Computed values

a shorted capacitor of polar (Pca21) Hf0.5Zr0.5O2 (001) between Ta-ended TaN(111) electrodes, 8 cation planes thick, ordered alloy, rock-salt TaN strained to fit the film, abrupt single-domain model, polarization counted from cubic fluorite, with 1/2 O removed for each outermost cation at its top interface, polarized away from the top interface | r2SCAN+rVV10 (remark: not checked against measurements; an electrode reconstructed) | out-of-plane polarization ratio P_mid-film/P_bulk: 108 %
ferroelectric Pca2_1 HfO2(001) film sandwiched between Mo(110) electrodes under short-circuit conditions, 8 cation planes thick, bcc Mo strained to fit the film, abrupt single-domain model, polarization counted from cubic fluorite, with 1 O removed for each outermost cation at its top interface, polarized away from the top interface | r2SCAN+rVV10 (remark: not checked against measurements) | out-of-plane polarization ratio P_mid-film/P_bulk: 110 %